First-principles data

PET-OMat-S (machine-learned potential) predicts that VPd2Ag (space group I4/mmm) (on the lattice of VPd2Cu) has a highest zone-centre vibration of the computed cell of 272.4 cm⁻¹.
LDA predicts that orthorhombic LiCuIn$_{2}$Te$_{2}$Se$_{2}$ (space group Fmm2) has a highest zone-centre vibration of the computed cell of 388.7 cm⁻¹ and an energy of mixing from LiCuIn2Te4 and LiCuIn2Se4 in the I-42m structure of 13.54 meV/atom.
PET-OMat-S (machine-learned potential) predicts that orthorhombic copper(I) chromite (space group Cmcm) ([100] axis strained by +3%, remaining dimensions unchanged) has a highest zone-centre vibration of the computed cell of 704.0 cm⁻¹.
r2SCAN predicts that tetragonal NbVF$_{6}$ (space group I4/mmm) (-0.5% strain applied along the [110] axis) has a highest zone-centre vibration of the computed cell of 610.0 cm⁻¹, a largest spin moment on one atom of 2.237 μB, an energy relative to the unstrained cell of 0.316 meV/atom and a uniaxial stress, positive in tension of -1.263 GPa.